Computed values

Ca₂IrSi (Amm2, #38) by DFT-r2SCAN -> heat of formation -0.64 eV/atom
HfSnS₂Se₂ (Cm, #8) by HSE06+D3(BJ) -> heat of formation -1.06 eV/atom
Mo₂RhAl (Pmmm, #47) by DFT-r2SCAN -> heat of formation -0.26 eV/atom
Sr₄HfPbO₈ (P2/m, #10) by MACE-MPA-0 (machine-learned potential) -> heat of formation -2.76 eV/atom
Ba₂HfZrN₄ (I4̄, #82) by PET-OMAD-S (machine-learned potential) -> heat of formation -1.34 eV/atom
LiCo₂GaSe₄ (I4̄2m, #121) by DFT-r2SCAN -> heat of formation -0.68 eV/atom
InB3N2Sb2 (P-4m2) by DFT-PBEsol -> heat of formation 0.53 eV/atom
TiIrCoIn (F4̄3m, #216) by DFT-r2SCAN -> heat of formation -0.50 eV/atom